DFT results

[DFT (r2SCAN)] tetragonal magnesium orthotitanate (remark: signs depend on the cell's orientation): piezoelectric constant d14 = -0.6 pC/N
[r2SCAN+rVV10] Rb₂PdTe₂ [Immm, No. 71]: atomic volume = 34.6 Å^3/atom
[r2SCAN+U] delafossite CoPdO2 [R-3m], Pd 3d5/2 core level: XPS binding energy referenced to E_F = 336.13 eV
[DFT (r2SCAN)] Ca3Y2Si3O12 [Ia-3d]: first moment of the normalized calcium partial phonon density of states = 206 cm-1, first moment of the normalized yttrium partial phonon density of states = 205 cm-1, first moment of the normalized silicon partial phonon density of states = 570 cm-1, first moment of the normalized oxygen partial phonon density of states = 473 cm-1
[r2SCAN+rVV10] KMgAs [P4/nmm]: mean onsite force constant of the potassium atoms = 31 N/m, mean onsite force constant of the magnesium atoms = 87 N/m, mean onsite force constant of the arsenic atoms = 92 N/m
[DFT (r2SCAN)] CaCu5-type NdPt₅: one-dimensional rms displacement of Nd atoms at 298 K = 0.109 Å, one-dimensional rms displacement of Pt atoms at 298 K = 0.079 Å
[HSE06 + spin-orbit coupling] palladium sulfite (PdSO₃) [P2₁/m, No. 11], electrons: S (600 K, doping 1e+18 cm⁻³) = -607 μV/K, S (600 K, doping 1e+19 cm⁻³) = -409 μV/K, S (600 K, doping 1e+20 cm⁻³) = -213 μV/K, S (600 K, doping 1e+21 cm⁻³) = -62 μV/K
[DFT (r2SCAN)] PrPS [Pnma, No. 62], at 600 K: Λ_median of heat-carrying phonons = 19 nm, median heat-carrier speed = 2.6 km s⁻¹, median lifetime of heat-carrying phonons = 6.6 ps
[r2SCAN + spin-orbit coupling] TaNiTe5 [Cmcm], electrons (remark: The undoped crystal's own electrons and holes change the coefficient by 10 μV/K or more up to 10²⁰ per cm³ at 300 K, up to 10²⁰ at 600 K and up to 10²¹ at 900 K, and the second set's often at heavier doping and lower temperature too. Those values hang on the overlap, and on giving electrons and holes the same relaxation time. r2SCAN can close a real gap. HSE06 gives these bands no gap): max. power factor/τ (T = 300 K) = 0.024 ×10¹⁰ W/(m K² s), max. power factor/τ (T = 600 K) = 0.24 ×10¹⁰ W/(m K² s), max. power factor/τ (T = 900 K) = 0.74 ×10¹⁰ W/(m K² s)
[hybrid DFT (HSE06)] 4H-SiC [P63mc], C 1s core level: binding energy relative to the valence band maximum = 280.85 eV
[DFT (r2SCAN)] Ca₂Zn₂As₃ [C2/m, No. 12]: vib. free energy (50 K) = 27 meV per atom, vib. free energy (100 K) = 23 meV per atom, vib. free energy (200 K) = 3 meV per atom, vib. free energy (298 K) = -29 meV per atom, vib. free energy (600 K) = -169 meV per atom, vib. free energy (1000 K) = -415 meV per atom
[HSE06 + spin-orbit coupling] Ba3SeS2 [P-3m1], holes: max. power factor/τ (T = 300 K) = 14 ×10¹⁰ W/(m K² s), max. power factor/τ (T = 600 K) = 32 ×10¹⁰ W/(m K² s), max. power factor/τ (T = 900 K) = 43 ×10¹⁰ W/(m K² s)
[HSE06 + spin-orbit coupling] monoclinic cadmium hydroxide, holes: S (900 K, doping 1e+18 cm⁻³) = 884 μV/K, S (900 K, doping 1e+19 cm⁻³) = 685 μV/K, S (900 K, doping 1e+20 cm⁻³) = 487 μV/K, S (900 K, doping 1e+21 cm⁻³) = 289 μV/K
[DFT (r2SCAN)] Hf₄TiC₅ [I4/m, No. 87]: formation energy = -1.03 eV atom⁻¹
[r2SCAN+rVV10] Al₂SbAs [P4̄m2, No. 115]: square root of the c-axis mean-square displacement (MSD) of Al at 298 K = 0.098 Å, root-mean-square displacement of aluminum perpendicular to the c axis at 298 K = 0.099 Å, square root of the c-axis mean-square displacement (MSD) of Sb at 298 K = 0.091 Å, root-mean-square displacement of antimony perpendicular to the c axis at 298 K = 0.093 Å, square root of the c-axis mean-square displacement (MSD) of As at 298 K = 0.093 Å, root-mean-square displacement of arsenic perpendicular to the c axis at 298 K = 0.091 Å
[r2SCAN+U] Li₂CrCl₄ [C2/m, No. 12]: root-mean-square displacement of lithium atoms along a at 298 K = 0.224 Å, b-axis RMS displacement of Li at 298 K = 0.166 Å, square root of the c-axis mean-square displacement (MSD) of Li at 298 K = 0.217 Å, root-mean-square displacement of chromium atoms along a at 298 K = 0.135 Å, b-axis RMS displacement of Cr at 298 K = 0.109 Å, square root of the c-axis mean-square displacement (MSD) of Cr at 298 K = 0.125 Å
[r2SCAN+U] Zn₂CoTeO₆ [C2/c, No. 15], at 600 K: Λ_median of heat-carrying phonons = 49 nm, median heat-carrier speed = 3.0 km s⁻¹, median lifetime of heat-carrying phonons = 13 ps
[r2SCAN+rVV10] SrZrSe3 [Pnma]: mean onsite force constant of the strontium atoms = 57 N/m, mean onsite force constant of the zirconium atoms = 144 N/m, mean onsite force constant of the selenium atoms = 101 N/m
[r2SCAN+rVV10] K₂SrCeSe₄ [P2/m, No. 10]: vib. free energy (50 K) = 21 meV per atom, vib. free energy (100 K) = 16 meV per atom, vib. free energy (200 K) = -9 meV per atom, vib. free energy (298 K) = -46 meV per atom, vib. free energy (600 K) = -203 meV per atom, vib. free energy (1000 K) = -471 meV per atom
[DFT (r2SCAN)] samarium oxysulfide (Sm₂O₂S) [P3̄m1, No. 164]: one-dimensional rms displacement of Sm atoms at 298 K = 0.064 Å, one-dimensional rms displacement of O atoms at 298 K = 0.076 Å, one-dimensional rms displacement of S atoms at 298 K = 0.076 Å
[r2SCAN and r2SCAN+rVV10] In₃SeF₇ [P3m1, No. 156]: electronic contribution to the dielectric constant = 2.39, ionic permittivity = 2.51, refractive index n = 1.54, Δn = 0.090, sub-gap reflectivity R = 0.046, α_e = 17.2 Å³ per formula unit
[r2SCAN + spin-orbit coupling] Sn5O6 [P21/c], holes: max. power factor/τ (T = 300 K) = 15 ×10¹⁰ W/(m K² s), max. power factor/τ (T = 600 K) = 27 ×10¹⁰ W/(m K² s), max. power factor/τ (T = 900 K) = 34 ×10¹⁰ W/(m K² s)
[DFT (r2SCAN)] K₂CdP₂O₇ [C2/c, No. 15]: maximum polar LO phonon wavenumber = 1228 cm-1
[DFT (r2SCAN)] Bi₂GeO₅ [Cm, No. 8]: square of the largest thickness-shear coupling factor k = 45.4 %, maximum effective transverse piezoelectric coefficient e_31,f = 3.10 C m⁻², maximum energy harvesting figure of merit = 27.4 GPa